Calculated properties

We ran r2SCAN+rVV10 shifted to the HSE06 gap on CsK2I3 (space group Immm) and found that its onset of direct absorption at 1 per μm is 4.94 eV, its theoretical onset above band gap is 0.04 eV, its onset of direct absorption at 10 per μm is 5.65 eV, its direct absorption at 589 nm is 0.00 per μm and its efficiency of an ideal solar cell 0.5 μm thick by direct absorption is 0.0 %.
When MnTaNbO6 (space group P21212) is calculated with r2SCAN+U shifted to the HSE06 gap, the onset of direct absorption at 1 per μm is 3.72 eV, the theoretical onset above band gap is 0.06 eV, the onset of direct absorption at 10 per μm is 3.81 eV, the direct absorption at 589 nm is 0.00 per μm and the efficiency of an ideal solar cell 0.5 μm thick by direct absorption is 0.5 %.
When C13H8ClCuN5O (space group P21/m) is calculated with r2SCAN+rVV10 shifted to the HSE06 gap, the onset of direct absorption at 1 per μm is 3.61 eV, the theoretical onset above band gap is 0.18 eV, the onset of direct absorption at 10 per μm is 4.93 eV, the direct absorption at 589 nm is 0.00 per μm and the efficiency of an ideal solar cell 0.5 μm thick by direct absorption is 0.3 %.
We ran r2SCAN shifted to the HSE06 gap on KBiP2S6 (space group P21) and found that its onset of direct absorption at 1 per μm is 3.27 eV, its theoretical onset above band gap is 0.19 eV, its onset of direct absorption at 10 per μm is 3.44 eV, its direct absorption at 589 nm is 0.00 per μm and its efficiency of an ideal solar cell 0.5 μm thick by direct absorption is 2.4 %.
When Rb2ThCl4F2 (space group C2/m) is calculated with r2SCAN+rVV10 shifted to the HSE06 gap, the onset of direct absorption at 1 per μm is 6.66 eV, the theoretical onset above band gap is 0.34 eV, the onset of direct absorption at 10 per μm is 6.87 eV, the direct absorption at 589 nm is 0.00 per μm and the efficiency of an ideal solar cell 0.5 μm thick by direct absorption is 0.0 %.
When C14H14ClNO6 (space group P-1) is calculated with r2SCAN+rVV10 shifted to the HSE06 gap, the onset of direct absorption at 1 per μm is 3.82 eV, the theoretical onset above band gap is 0.02 eV, the onset of direct absorption at 10 per μm is 3.83 eV, the direct absorption at 589 nm is 0.00 per μm and the efficiency of an ideal solar cell 0.5 μm thick by direct absorption is 0.2 %.
We ran r2SCAN+rVV10 shifted to the HSE06 gap on KAgScCl5 (space group C2/c) and found that its onset of direct absorption at 1 per μm is 4.37 eV, its theoretical onset above band gap is 0.14 eV, its onset of direct absorption at 10 per μm is 4.71 eV, its direct absorption at 589 nm is 0.00 per μm and its efficiency of an ideal solar cell 0.5 μm thick by direct absorption is 0.0 %.
When LiMnTiO4 (space group C2/c) is calculated with r2SCAN+U shifted to the HSE06 gap, the onset of direct absorption at 1 per μm is 2.88 eV, the theoretical onset above band gap is 0.20 eV, the onset of direct absorption at 10 per μm is 3.45 eV, the direct absorption at 589 nm is 0.00 per μm and the efficiency of an ideal solar cell 0.5 μm thick by direct absorption is 5.5 %.